DFT results

PBEsol on r²SCAN+rVV10 geometries run on polar orthorhombic Pca2₁ Hf₀.₅Zr₀.₅O₂ with Y on an Hf site paired with a vacant O site at the 180° domain wall on (010), with the tetragonal pattern reversed and the polar layers in register, which is locally Pbca, cations ordered in planes that alternate along c, charge +1, defect at (0, 0, 0) and (0.25, -0.25, -0.25) of the non-polar parent's cell, 3-fold O site, one defect per 53 Å² of wall (remark: not checked against measurements; the defect partly reverses its neighbours; the defect changes its form as the wall passes; a layer can be half reversed, so the wall's places are only nominal; the defect's form is only metastable; uncorrected for its images' field, which can attract the wall) finished: defect-to-DW binding energy (positive means attraction) = -0.052 eV
PBEsol on r²SCAN+rVV10 geometries run on wurtzite AlN with La replacing Al at the 180° domain wall on (213̄0), an IDB* with a kink every 2½ cells, whose step moves those kinks, charge 0, one defect per 82 Å² of wall (remark: not checked against measurements; a deeper place may be missing) finished: defect-to-DW binding energy (positive means attraction) = 0.064 eV